First-principles data

## InGaZnO$_{4}$ quenched into the amorphous state at 3 K ps⁻¹, Zn atom (bonded to 5 O; 2.50 Å from the defect) at interstitial H (charge +1; as a hydroxyl; nearest metals Zn at 2.3 Å, Zn at 2.4 Å, Zn at 2.5 Å, Ga at 2.6 Å and In at 2.9 Å)
r2SCAN results
remark: not checked against measurements; a learned potential made the glass; includes a lasting rearrangement of the glass; without the cell's charged background, about 0.2 eV higher per unit of positive charge; with the core hole its sign may differ
initial-state ΔBE(Zn 1s) vs. the Zn mean in the defect-free film: -0.49 eV
defect-induced initial-state shift in the Zn 1s binding energy of the same atom: -0.31 eV

## non-crystalline In–Ga–Zn oxide with [In]:[Ga]:[Zn] = 5:1:6, Zn atom (bonded to 4 O; 3.79 Å from the defect) at an O vacancy holding one H (charge -1; as H on metal; the missing O was bonded to 1 In, 1 Ga and 2 Zn; nearest metals Ga at 1.5 Å, Zn at 1.9 Å, In at 2.0 Å, Zn at 2.7 Å and Zn at 2.8 Å)
r2SCAN results
remark: not checked against measurements; a learned potential made the glass; it may ionize in a larger cell; metals trap two of the electrons, and in HSE06 such forms are almost never as stable as charge +1; without the cell's charged background, about 0.2 eV higher per unit of positive charge; with the core hole its sign may differ
initial-state ΔBE(Zn 1s) vs. the Zn mean in the defect-free film: -0.17 eV
defect-induced initial-state shift in the Zn 1s binding energy of the same atom: 0.07 eV

## non-crystalline In–Ga–Zn oxide with [In]:[Ga]:[Zn] = 2:1:3, Zn atom (bonded to 4 O; 2.93 Å from the defect) at an O vacancy holding one H (charge +1; as H on metal; the missing O was bonded to 1 Ga and 2 Zn; nearest metals Ga at 1.8 Å, Zn at 1.9 Å, Zn at 2.1 Å, Zn at 2.9 Å and Ga at 3.3 Å)
r2SCAN results
remark: not checked against measurements; a learned potential made the glass; without the cell's charged background, about 0.2 eV higher per unit of positive charge; with the core hole its sign may differ
initial-state ΔBE(Zn 1s) vs. the Zn mean in the defect-free film: 0.24 eV
defect-induced initial-state shift in the Zn 1s binding energy of the same atom: 0.03 eV

## gallium zinc oxide (amorphous, 5 Ga per 1 Zn), Zn atom (bonded to 4 O; 2.52 Å from the defect) at interstitial H (charge -1; as a hydroxyl; nearest metals Ga at 2.5 Å, Zn at 2.5 Å, Ga at 2.6 Å, Ga at 2.7 Å and Ga at 2.9 Å)
r2SCAN results
remark: not checked against measurements; a learned potential made the glass; metals trap two of the electrons; without the cell's charged background, about 0.2 eV higher per unit of positive charge; with the core hole its sign may differ
initial-state ΔBE(Zn 1s) vs. the Zn mean in the defect-free film: 0.04 eV
defect-induced initial-state shift in the Zn 1s binding energy of the same atom: 0.07 eV

## amorphous In-Ga-Zn oxide (In:Ga:Zn = 2:3:1), Zn atom (bonded to 5 O; 2.44 Å from the defect) at interstitial H (charge -1; as a hydroxyl; nearest metals Zn at 2.3 Å, Zn at 2.4 Å, In at 2.6 Å, Ga at 2.6 Å and Ga at 2.7 Å)
r2SCAN results
remark: not checked against measurements; a learned potential made the glass; metals trap two of the electrons, and in HSE06 such forms are almost never as stable as charge +1; includes a lasting rearrangement of the glass; without the cell's charged background, about 0.2 eV higher per unit of positive charge; with the core hole its sign may differ
initial-state ΔBE(Zn 1s) vs. the Zn mean in the defect-free film: 0.18 eV
defect-induced initial-state shift in the Zn 1s binding energy of the same atom: 0.17 eV

## indium zinc oxide (amorphous, 1 In per 2 Zn), Zn atom (bonded to 4 O; to 3 O without the defect; 3.96 Å from the defect) at an O vacancy (charge 0; the missing O was bonded to 1 In and 3 Zn; nearest metals Zn at 1.7 Å, In at 2.4 Å, Zn at 2.4 Å, Zn at 2.7 Å and Zn at 3.0 Å)
r2SCAN results
remark: not checked against measurements; a learned potential made the glass; with the core hole its sign may differ
initial-state ΔBE(Zn 1s) vs. the Zn mean in the defect-free film: -0.19 eV
defect-induced initial-state shift in the Zn 1s binding energy of the same atom: -1.01 eV

## indium zinc oxide (amorphous, 2 In per 1 Zn), Zn atom (bonded to 4 O; 3.60 Å from the defect) at an O vacancy (charge 0; the missing O was bonded to 3 In; nearest metals In at 1.6 Å, In at 2.0 Å, In at 2.1 Å, Zn at 3.6 Å and Zn at 3.6 Å)
r2SCAN results
remark: not checked against measurements; a learned potential made the glass; with the core hole its sign may differ
initial-state ΔBE(Zn 1s) vs. the Zn mean in the defect-free film: 0.12 eV
defect-induced initial-state shift in the Zn 1s binding energy of the same atom: 0.07 eV

## indium zinc oxide (amorphous, 1 In per 1 Zn), Zn atom (bonded to 4 O; 3.41 Å from the defect) at interstitial H (charge -1; as H on metal; nearest metals Zn at 1.6 Å, In at 2.0 Å, In at 2.7 Å, Zn at 2.7 Å and Zn at 2.8 Å)
r2SCAN results
remark: not checked against measurements; a learned potential made the glass; usually not the lowest form at this charge; includes a lasting rearrangement of the glass; without the cell's charged background, about 0.2 eV higher per unit of positive charge; with the core hole its sign may differ
initial-state ΔBE(Zn 1s) vs. the Zn mean in the defect-free film: -0.11 eV
defect-induced initial-state shift in the Zn 1s binding energy of the same atom: 0.04 eV